DFT results

C18H10S2 in #14 by r²SCAN+rVV10 => mean Bader basin volume (C) 10.7 Å³, mean Bader basin volume (H) 6.4 Å³, mean Bader basin volume (S) 24.9 Å³
Rb2Eu(CO3)2 in #166 by DFT-r2SCAN => mean Bader basin volume (Rb) 24.5 Å³, mean Bader basin volume (Eu) 19.0 Å³, mean Bader basin volume (C) 3.5 Å³, mean Bader basin volume (O) 16.4 Å³
K2Mg2InCl7 in I4/mmm by r²SCAN+rVV10 => mean Bader basin volume (K) 21.9 Å³, mean Bader basin volume (Mg) 5.3 Å³, mean Bader basin volume (In) 28.9 Å³, mean Bader basin volume (Cl) 31.4 Å³
K2TeCl6 in #14 by r²SCAN+rVV10 => mean Bader basin volume (K) 21.4 Å³, mean Bader basin volume (Te) 16.9 Å³, mean Bader basin volume (Cl) 32.6 Å³
V6CrRh in Cmmm by DFT-r2SCAN => mean Bader basin volume (V) 11.7 Å³, mean Bader basin volume (Cr) 13.7 Å³, mean Bader basin volume (Rh) 19.8 Å³
CoAsO4 in #74 by r²SCAN+U => mean Bader basin volume (Co) 7.3 Å³, mean Bader basin volume (As) 6.2 Å³, mean Bader basin volume (O) 12.2 Å³
Na2Ba2B10O17(OH)2 in #5 by DFT-r2SCAN => mean Bader basin volume (Na) 9.4 Å³, mean Bader basin volume (Ba) 23.1 Å³, mean Bader basin volume (H) 1.6 Å³, mean Bader basin volume (B) 1.3 Å³, mean Bader basin volume (O) 14.5 Å³
NbPd15Sn4 in P4/mmm by DFT-r2SCAN => mean Bader basin volume (Nb) 12.7 Å³, mean Bader basin volume (Pd) 16.1 Å³, mean Bader basin volume (Sn) 15.7 Å³
K5IrO6 in #12 by DFT-r2SCAN => mean Bader basin volume (K) 19.2 Å³, mean Bader basin volume (Ir) 10.5 Å³, mean Bader basin volume (O) 15.4 Å³
cubic K2LiAlF6 in Fm-3m by DFT-r2SCAN => mean Bader basin volume (K) 16.4 Å³, mean Bader basin volume (Li) 3.2 Å³, mean Bader basin volume (Al) 3.0 Å³, mean Bader basin volume (F) 13.4 Å³
SrRhBi2 in Cmcm by r²SCAN+rVV10 => mean Bader basin volume (Sr) 21.3 Å³, mean Bader basin volume (Rh) 23.9 Å³, mean Bader basin volume (Bi) 33.9 Å³
CsRb3Mg2Pb2 in Pm by DFT-r2SCAN => mean Bader basin volume (Cs) 46.2 Å³, mean Bader basin volume (Rb) 36.1 Å³, mean Bader basin volume (Mg) 22.9 Å³, mean Bader basin volume (Pb) 81.8 Å³
K2NaMnO4 in #70 by r²SCAN+U => mean Bader basin volume (K) 19.4 Å³, mean Bader basin volume (Na) 8.3 Å³, mean Bader basin volume (Mn) 7.7 Å³, mean Bader basin volume (O) 17.4 Å³
C12H8N4S4Zn in #15 by r²SCAN+rVV10 => mean Bader basin volume (Zn) 11.3 Å³, mean Bader basin volume (C) 10.4 Å³, mean Bader basin volume (N) 16.8 Å³, mean Bader basin volume (H) 6.3 Å³, mean Bader basin volume (S) 29.0 Å³
C3H10NO3P in P21 by r²SCAN+rVV10 => mean Bader basin volume (C) 9.0 Å³, mean Bader basin volume (H) 4.9 Å³, mean Bader basin volume (P) 3.5 Å³, mean Bader basin volume (O) 17.7 Å³, mean Bader basin volume (N) 13.1 Å³
La3Y2Bi3 in P63/mcm by r²SCAN+rVV10 => mean Bader basin volume (La) 29.1 Å³, mean Bader basin volume (Y) 20.2 Å³, mean Bader basin volume (Bi) 41.8 Å³